DFT results

- cubic In2O3, pair made of a missing In atom and H in an interstitial position, charge -1, spin 1/2, on the In site with 6 O at a mean 2.19 Å, about C1 symmetry, nucleus: In with 6 O at 2.06 to 2.29 Å, 2.29 Å from the atom with the most spin: r²SCAN on HSE06 geometries (remark: this charge is never the stable one; the sign means little, as η is near 1) indium-115 quadrupole coupling constant eQV_zz/h 181 MHz